First-principles data

* gaseous Mo(CO)5(PF3), name: pentacarbonyl(trifluorophosphine)molybdenum: binary-encounter-Bethe (BEB) theory on G0W0 levels//ωB97X-D3(BJ) (remark: not checked against measurements) k_iz (Maxwellian, T_e = 2 eV) 8e-16 m³/s, k_iz (Maxwellian, T_e = 3 eV) 5.1e-15 m³/s, k_iz (Maxwellian, T_e = 5 eV) 2.9e-14 m³/s, k_iz (Maxwellian, T_e = 10 eV) 1.6e-13 m³/s
* CoSi2 [Fm-3m, no. 225], vacancy-assisted iridium migration, Ir substituting for Si together with an Si vacancy as the initial state, whose lowest-energy solute-vacancy complex places Ir on an Co site: r2SCAN (remark: not checked against measurements; an upper bound; a lower path may be missing; activation energies built on it missed their lab check) 3D migration barrier 2.38 eV, highest saddle-point energy for solute jumps, relative to the most stable solute–vacancy pair 1.23 eV
* gaseous GeCl2(OH), name: dichloro(hydroxo)germanium: binary-encounter-Bethe (BEB) theory on G0W0 levels//ωB97X-D3(BJ) (remark: not checked against measurements) total electron-impact ionization cross section Q_ion(70 eV) 11.8 Å², total electron-impact ionization cross section Q_ion(100 eV) 11.4 Å², total electron-impact ionization cross section Q_ion(200 eV) 8.91 Å², total electron-impact ionization cross section Q_ion(500 eV) 5.16 Å², total electron-impact ionization cross section Q_ion(1000 eV) 3.10 Å²
* hydroxylated alpha-phase Al2O3 (0001) with 15.3 × 10¹⁴ bridging OH groups per cm², O atom (in C4H10AlO3; bonded to H, O and Al; donating an H bond to O) of the adsorbed product of the step O-AlEt2* + O3 → O-AlEt(CH2CH2-OOOH)* (earlier: AlEt3 monomer binds at O-H and loses Et as C2H6), adsorbate coverage of 0.73 per nm²: PBEsol ΔSCF on r²SCAN+rVV10 geometries (remark: its lab check passed, but had no case like this; the product may have lower forms; less sure, as electrons probably drifted into a level that the hole pulls down) O 1s core ionization energy (relative to the vacuum level of the surface with no adsorbate, calibrated using one experimental peak) 537.65 eV, O 1s core-level shift with respect to the substrate line 3.31 eV
* amorphous Si2N2O with 1.7 NH2, 3.4 OH and 3.4 NH per nm², Cl atom (bonded to Zr; one of 4 alike) of intact adsorbed ZrCl4, coverage 0.85 per nm²: r²SCAN ΔSCF on r²SCAN+rVV10 geometries (remark: not checked against measurements; one small patch, and a learned potential made the glass; the surface is metastable, as it has a lower form) Cl 2p3/2 BE shift (reference: Cl attached to Zr in ZrCl4 vapor) -2.37 eV, initial-state component of the Cl 2p3/2 binding energy shift with respect to Cl bound to Zr in gaseous ZrCl4 -1.50 eV, final-state effect on the Cl 2p3/2 core-electron binding energy shift from Cl bonded to Zr in gaseous ZrCl4 -0.87 eV
* Si2CN4 [Aea2], interstitial Cu: r2SCAN copper Bader net charge at a total defect charge of +2 1.03 e, copper Bader net charge at a total defect charge of +1 0.71 e, copper Bader net charge at a total defect charge of -1 0.63 e, copper Bader net charge at a total defect charge of -2 0.54 e, copper Bader net charge at a total defect charge of -3 0.37 e
* the aqueous oxidation of the Si-Si bond of SiH-Si at a corner of a ten-atom cage cut from silicon and capped with H, as on a (111) face (a cluster model of silicon) by peracetic acid with HF, 3 further explicit waters, etchant at 1 mol/L, its parts already together, an alternative to the lowest path found, one-step oxidation: PBE0-D3(BJ)/SMD//B3LYP-D4 (remark: this method missed its lab check) maximum Gibbs energy rise from the reactants or any minimum to a later transition state at 25 °C 107.6 kJ/mol
* reaction RuCp2* → Ru(cyclo[CCHCHCHCH])(Cp)* + H* on Al/Ru-terminated RuAl(110): harmonic transition-state theory on optB88-vdW//rev-vdW-DF2 (remark: the same calculation in rev-vdW-DF2 missed its lab check on barriers; an adsorbate's ring lies on the surface, and has nearly left its metal) log10 k_b (s⁻¹ per site, unit coverages) at 300 °C -6.1
* one extra Tl atom in porous carbon-doped silicon oxide (SiCOH) with two methyl groups for each three Si, charge q = +2, E_F − E_VBM = E_g/2, mean of the per-cell minimum-energy sites: r2SCAN (remark: not checked against measurements; the glass is a bond-switching model) solution energy with bulk thallium as the reference state 4.66 eV, solution energy relative to a free Tl atom 2.58 eV
* gas-phase reaction W((CH3)3CN)2(N(CH3)2)2 + NH3 ⟶ W((CH3)3CNH)((CH3)3CN)(N(CH3)2)2(NH2), an addition: ωB97X-D3(BJ) entropy of activation at 298 K and 1 bar (singlet pathway, from separated reactants) -184.6 J/(mol K), change in zero-point energy on going from the free reactants to the singlet transition state 1.4 kJ/mol
* As at the Ga site near the GaAs(110) interface with HfO2 on top, d = 1.1 Å from interface 2 on the GaAs side, lower GaAs (110) face contacting HfO2, 3×As + 1×O coordination: HISS (remark: one site in one model; includes a wider rearrangement of the stack; not converged with the cell's size; the same calculation in HSE06 missed its lab check) U_eff (q = 0) 1.49 eV
* Al(CH3)3 on acac-precovered Ru(0001) (2.5 acac/nm²), 1.59 nm² cell, acac: acetylacetonate: optB88-vdW//rev-vdW-DF2 (remark: the same calculation in rev-vdW-DF2 missed its lab check on clean surfaces; an adsorbed state may be short-lived; the clean surface's cell may differ in width; it binds differently on the clean surface) shift in adsorption energy vs. the clean surface (positive if weaker) 0.28 eV
* the reaction ZrI4* + AlCl3* → AlCl3I* + ZrI3* on Al-terminated D023-ZrAl3(110): RPBE//rev-vdW-DF2 (remark: this method puts whole depositions too far uphill) ΔE_rxn (species adsorbed separately) 0.86 eV
* unmodified tantalum (110), ordered monolayer of the phosphonic acid C6H7O3P (R-PO(OH)2 → RPO3* + H2, R = phenyl), coverage 3.72 molecules nm⁻², 2 per surface cell: r²SCAN+rVV10 on rev-vdW-DF2 geometries (remark: not checked against measurements) ΔE_rxn per molecule (vs uncoated surface + gas, negative if favourable) -4.82 eV, WF of the uncoated surface 5.01 eV
* HfO4Zr [P2_1, no. 4], rhenium dopant on a zirconium site (ReZr), atomically ordered alloy: DD-RSH-CAM Re–O nearest-neighbour bond length for charge -5 2.03 Å, distance of the Re atom from the lattice site, charge -5 1.01 Å
* a single Ti adatom on monolayer MoS2 under 1.5% of biaxial tension: PBEsol (remark: the same calculation in r2SCAN+rVV10 missed its lab check on barriers; the adatom is metastable, as it's lower once it enters or rearranges the surface; it may sink or react before it hops; assumes that the spin changes freely along the path; functionals disagree on its spin) hopping diffusion barrier E_hop along the lowest-barrier direction 0.708 eV
* amorphous In-Zn oxide (In:Zn = 1:5), O atom (bonded to 2 In and 2 Zn; 3.12 Å from the defect) at an O vacancy (charge 0; the missing O was bonded to 1 In and 3 Zn; nearest metals In at 2.1 Å, Zn at 2.2 Å, Zn at 2.5 Å, Zn at 2.7 Å and Zn at 3.1 Å): r2SCAN (remark: such values missed their lab check; a learned potential made the glass; it may ionize in a larger cell) ¹⁷O quadrupolar coupling constant C_Q 2.89 MHz, EFG asymmetry parameter η 0.77
* wurtzite GaN, calcium-beryllium pair (Ca_Ga–Be_i), charge +1, atom: Ca with 4 N at 2.22 to 2.29 Å, part of the defect: r²SCAN ΔSCF (remark: such values missed their lab check, which had only other elements) Ca 2p XPS chemical shift vs. Ca on the Ga site (q = -1) 1.11 eV, Ca 2p BE shift due to initial-state effects, relative to the Ca-on-Ga defect at q = -1 1.09 eV, final-state component of the Ca 2p CLS (vs. Ca_Ga with q = -1) 0.02 eV
* 6-atom Mg cluster on clean TiSi2(001) in the C54 structure, lowest-energy structure lying parallel to the surface: r²SCAN+rVV10 (remark: the thin slab distorts; the surface is metastable, as it has a lower form) smallest Mg-Mg separation within the cluster 2.89 Å, nearest-neighbour distance to surface Si 2.59 Å, cluster net spin magnetic moment from Hirshfeld analysis 0.0 μB, adhesion energy relative to the free cluster frozen in its supported geometry (positive = bound) 8.54 eV
* zb-Al0.67Sc0.33N with 8.33% As on the anion sublattice, fully relaxed, single Al32Sc16N44As4 SQS: r²SCAN+rVV10 As effective coordination number 4.0, average bond length l_av of As 2.383 Å
* Ni(CH2CHCH2)2* + H* → Ni(CH2CHCH2)* + CH3CHCH2* on NiSi2(111) (Si termination, precovered with 7.8 H per nm²), slab area 1.15 × 10⁻¹⁴ cm² per cell: harmonic transition-state theory on rev-vdW-DF2 (remark: this method missed its lab check on clean surfaces' barriers; the layer rearranges into a higher form than its reference, and a lower one may exist; the barrier may be too low, as DFT didn't follow the whole path; DFT didn't follow the whole path; may be too fast, as any rise to the separated fragments isn't counted) log10 of the forward reaction rate per site in s⁻¹ at unit coverages and 200 °C 9.3, log10 of the forward reaction rate per site in s⁻¹ at unit coverages and 300 °C 10.2, log10 of the forward reaction rate per site in s⁻¹ at unit coverages and 400 °C 10.8
* Ga-Zn-O in the amorphous phase (Ga:Zn at. ratio 1:2), O atom (bonded to 1 Ga and 2 Zn at 1.82 to 2.00 Å), defect-free, melt-quenched sample 6: r²SCAN with semicore states (remark: such values missed their lab check; a learned potential made the glass) ¹⁷O quadrupolar coupling constant C_Q 4.64 MHz
* near-interfacial V_O in an amorphous HfO2/Al2O3 bilayer, both layers amorphous, 0.1 Å from interface 1 on the amorphous Al2O3 side: TASK (remark: one site in one model; one charge is only metastable; the glass itself may hold the carrier; the defect moves or rebonds away from this site; a nearby site is lower; a lower state of another sort isn't counted; a lower structure may be missing; the same calculation in HSE06 missed its lab check) thermodynamic transition level ε(+2/+1) relative to the valence band maximum of amorphous HfO2 5.95 eV
* interstitial Ni in amorphous MgAl2O4, charge state +3, ground-state site in each structural model, averaged over models: r2SCAN (remark: this method missed its lab check; a learned potential made the glass; charge or spin leaves the guest in some cells) nearest-neighbour distance from Ni 1.89 Å
* an extra Zn atom in silicon-rich hydrogenated amorphous silicon nitride (SiN:H) with 13% H, charge 0, mean over cells: PBEsol on r²SCAN geometries (remark: not checked against measurements; the glass is a bond-switching model; a lower path may be missing) E_m (10 Å, from lowest-energy site) 1.81 eV
* amorphous mixed oxide of indium, gallium and zinc in the atomic proportions 3:2:1, O atom (bonded to 1 Ga and 2 Zn; 3.81 Å from the defect) at an O vacancy holding one H (charge -1; as H on metal; the missing O was bonded to 2 In and 1 Ga; nearest metals Ga at 1.7 Å, In at 1.8 Å, In at 2.2 Å, Ga at 3.1 Å and Ga at 3.4 Å): LAK on r²SCAN geometries (remark: such values missed their lab check; a learned potential made the glass; it may ionize in a larger cell; metals trap two of the electrons, and in HSE06 such forms are almost never as stable as charge +1) ¹⁷O quadrupolar coupling constant C_Q 4.73 MHz
* N-terminated ε-TaN(10-11) with Mo in place of one N atom 4.8 Å below the surface, Mo displaced from the lattice site after relaxation: BEEF-vdW on rescaled rev-vdW-DF2 geometries (remark: the same calculation in rev-vdW-DF2 missed its lab check on pure metals; metastable, as a structure with a displaced host atom lies over 1 eV lower) E_f(Mo_N) with μ_Mo from bulk Mo and μ_N = E(NH3, g) − 3/2 E(H2) 8.65 eV
* anatase (O2Ti), cobalt dopant on a titanium site (CoTi), charge +1, spin 1, about Cs symmetry, nucleus: Ti with 6 O at 1.94 to 2.00 Å, 3.01 Å from the atom with the most spin: HSE06 (remark: hardly checked against measurements for such a metal; a lower, rearranged state exists) ⁴⁷Ti isotropic hyperfine coupling constant -1.43 MHz, axial component of the ⁴⁷Ti hyperfine tensor, (A∥ − a_iso)/2 -0.19 MHz
* wurtzite ZnS doped with 41.7% Mg on the cation sites, unstressed single-domain crystal, disorder represented by a single Zn28Mg20S48 quasirandom cell: r²SCAN+rVV10 (remark: not checked against measurements) d33 5.5 pm/V, d31 -2.9 pm/V, d15 -7.5 pm/V, clamped-film piezoelectric coefficient d33,f along c 3.31 pm/V
* NiCl2(10-14) with one added NiCl2 unit, reaction Ni* + 2 Cl* + HI(g) → NiClI(g) + HCl(g) at the added Ni atom (originally bonded to 4 Cl), 1.44 nm² cell: rev-vdW-DF2//r²SCAN+rVV10 (remark: r2SCAN+rVV10 missed its lab check on which materials etch) overall reaction energy per atom removed 0.78 eV
* the reaction Al(CH3)* + H* → Al* + CH4* on Al/Cu-terminated η2-CuAl(001) (axes b < c < a): RPBE//rev-vdW-DF2 (remark: a lower minimum lies just before the saddle) E_act vs. separately adsorbed reactants 1.44 eV
* gaseous TaF4(SMe), name: tetrafluoro(methanethiolato)tantalum: G0W0@ωB97X-D3(BJ)//ωB97X-D3(BJ) (remark: not checked against measurements) E_B of occupied level 19 (numbered from the HOMO, degenerate levels grouped) 36.1 eV, E_B of occupied level 20 (numbered from the HOMO, degenerate levels grouped) 36.9 eV